{"compound": "otherwise H-covered Si(001)-2×1", "system": "reaction Cl* + H* → HCl(g) (recombinative desorption; both atoms leave one Ge atom) with both atoms from the first of two neighbouring top atoms that aren't dimerised (GeH-Cl and GeH-H), 2.36 nm² cell", "method": "r²SCAN+rVV10", "zero-point correction to the activation barrier [eV]": -0.11, "ΔE_ZPE of the reaction, with the products at infinite separation [eV]": -0.06}
{"compound": "α-cristobalite SiO2(101) with an F coverage of 4.9 nm⁻²", "system": "ligand transfer F* + Si(CH3)3(NMe2) → NMe2* + SiF(CH3)3, which hands NMe2 to a top Si atom (originally bonded to 3 O and 1 F), in-plane supercell area: 1.63 nm2", "method": "r²SCAN+rVV10", "zero-point energy contribution to the activation energy from the adsorbed state [eV]": -0.03, "ΔZPE of the transition state relative to the separated reactants [eV]": -0.03, "change in zero-point energy on adsorption, before reaction [eV]": 0, "change in zero-point energy from the separated reactants to the separated products [eV]": 0.00}